According to PET-OMat-S (machine-learned potential), AlBP2 [Pmn21, orthorhombic] has an average volume per atom of 15.9 A^3/atom.